DFT results

DFT-PBEsol run on Mn6CuAl (space group P4/mmm), fixed Ni6CuAl cell (remark: doubtful) finished: calculated band gap = 0.00 eV